Simulation summary

TaMoSe$_4$, 2D form / r2SCAN+SOC / work function 5.59 eV
(110) TiRhCoZn surface (space group F$\bar{4}$3m), d$_{slab}$ = 4.2 Å / r2SCAN+rVV10 / work function 4.58 eV
ordered PtS$_{0.5}$Se$_{1.5}$, Sb$_\text{Se}$ (site 5 of 6) in a sheet, x_Sb = 16.7% / LDA (remark: doubtful) / work function 5.89 eV
(10$\bar{1}$0) Hf$_3$PdNi$_2$Al$_3$ surface (space group P$\bar{6}$2m), d$_{slab}$ = 6.0 Å / HSE06 / work function 4.07 eV
(110) Mo$_5$Ir$_4$Rh surface (space group P4/mmm), d$_{slab}$ = 7.7 Å / HSE06 / work function 4.66 eV
(100) WMoC surface (space group Pca2$_1$), d$_{slab}$ = 12.1 Å / BLYP / work function 3.98 eV
(001) YCoAl$_2$ surface (space group Cmcm), d$_{slab}$ = 14.0 Å / PBEsol / work function 4.02 eV
(010) Sc$_5$GeS$_5$ surface (space group C2/m), d$_{slab}$ = 7.8 Å / v2-sregTM / work function 3.72 eV
TiRuRhZn, slab model of the (110) surface, t ≈ 8 Å, outermost Rh atoms replaced with Ir / PBEsol / work function 4.77 eV
(110) MnRh$_2$Al surface (space group Fm$\bar{3}$m), d$_{slab}$ = 8.4 Å / r2SCAN+rVV10 / work function 4.72 eV
TiVWMn (space group F-43m), (110) surface, 10.6 Å film / HSE06 / work function 4.66 eV
MnFe2Ni (space group R-3m), (11-20) surface, 4.9 Å film / HISS (remark: doubtful) / work function 3.61 eV
(10$\bar{1}$0) Sc$_2$TiZn$_6$ surface (space group P6/mmm), d$_{slab}$ = 6.4 Å / r²SCAN / work function 4.17 eV
(10$\bar{1}$0) ScOsGe surface (space group P$\bar{6}$2m), d$_{slab}$ = 6.0 Å / HSE06 / work function 4.06 eV
La3Pd2Sn4 (space group C2/m), (010) surface, 4.7 Å film / SOGGA / work function 3.12 eV
Y2ZrP3 (space group I4/mmm), (100) surface, 3.9 Å film / HSE06 / work function 3.21 eV